Computed values

Task: estimate the PET-MAD result for the (110) surface of WTe3O12 (space group P-1).
Answer: non-dissociative CH4 adsorption energy for structures optimised and evaluated with a machine-learning interatomic potential -0.44 eV

Task: estimate the r2SCAN result for an orthorhombic ScNiB2(210) slab (space group Pnma) (spin-restricted).
Answer: surface energy 2.12 J/m2

Task: estimate the r2SCAN+rVV10 result for a tetragonal CuHg2AlS4(102) slab (space group I-4).
Answer: surface energy 0.58 J/m2

Task: estimate the the study of doping limits (r2SCAN+rVV10, against HSE06's band edges) result for r-boron monosulfide (space group R-3m).
Answer: n-type doping limit below the CBM 0.23 eV and p-type Fermi-level pinning energy above the valence-band maximum -1.99 eV

Q: What does r2SCAN+rVV10 give for the (0001) surface of YRu2 (space group P63/mmc)?
A: The surface energy is 2.21 J/m2.

Task: estimate the r2SCAN+rVV10 result for the (101) surface of NiBi3 (space group Pnma) (no spin).
Answer: surface energy 0.33 J/m2

Q: What does r2SCAN give for half-Heusler MgAuSn (space group F-43m)?
A: The rigidity modulus is 32 GPa and the E is 85 GPa.

Q: What does r2SCAN give for interstitial He in Hf12ZrN7 (space group R-3)?
A: The binding energy (BE) of one additional He atom is -2.87 eV, the effective volume of one added helium atom is 4.9 Å^3 and the net spin moment change of the simulation cell after inserting one helium atom is 0.00 Bohr magnetons.

Q: What does r2SCAN give for tetragonal CeCo2As2 (space group I4/mmm)?
A: The cell volume per atom is 16.6 Å³/atom.

Q: What does r2SCAN give for an interstitial chlorine atom (Cl_i) in tetragonal Sc5SiS4 (space group I4/m) (remark: with the framework broken)?
A: The binding energy (BE) of one additional Cl atom is -2.05 eV.

Q: What does r2SCAN+rVV10 give for orthorhombic Cd4TeS3 (space group Pmn21)?
A: The crystal density is 5.15 g cm⁻³, the ΔE vs. competing phases is 15 meV/atom and the cohesive energy is 2.83 eV/atom.

Q: What does r2SCAN give for an orthorhombic MoCoB(013) slab (space group Pnma) (spin-restricted)?
A: The work function is 4.61 eV.

Q: What does r2SCAN+rVV10 give for tetradymite-type Sb2Te2Se?
A: The work function difference ΔΦ between the two faces of a free-standing layer is 0.00 eV.

Q: What does r2SCAN give for calcium-ferrite-type CaGa2O4 (space group Pnma)?
A: The crystal density is 5.63 g cm⁻³, the ΔE vs. competing phases is 8 meV/atom and the cohesive energy is 5.18 eV/atom.

Q: What does r2SCAN give for a L10 TiGa(110) slab?
A: The r²SCAN ΔE_ads(H) is -0.32 eV, the r²SCAN ΔE_ads(S) is -2.38 eV and the r²SCAN adsorption energy difference ΔE_H* − ΔE_S* is 2.06 eV.

Task: estimate the r2SCAN result for hexagonal gadox (space group P-3m1).
Answer: crystal density 7.32 g cm⁻³, ΔE vs. competing phases -118 meV/atom and cohesive energy 6.75 eV/atom
Measurements on it find a density of 7.33 g/cm³ (X-ray).